Crystal, Symmetry, Method, Remark, Energy of mixing from HfGeO4 and HfSnO4 in the I41/amd structure [meV/atom]
SnHf₂GeO₈, "I4̄m2, no. 119", rSCAN, doubtful: it includes the strain energy of another functional's geometry, 11.38